With DFT-r2SCAN, we obtain for NbWMo (Fmm2) a mean Bader charge (Nb) of 0.44 e, a mean Bader charge (W) of -0.30 e and a mean Bader charge (Mo) of -0.14 e.
With DFT-r2SCAN, we obtain for La6Mg23Bi (Fm-3m) a mean Bader basin volume (La) of 29.8 Å³, a mean Bader basin volume (Mg) of 25.0 Å³ and a mean Bader basin volume (Bi) of 44.1 Å³.
With DFT-r2SCAN, we obtain for Na₂LaReN₄ (Pmn2₁) an electrons per atom (filled shells, N 2p) of 4.1 and a band centre from the valence band top (filled shells, N 2p) of -2.03 eV.
Calculations on Ba₃PbI₂ (C2/c) with r2SCAN+rVV10 yield a volume of 45.3 Å³/atom.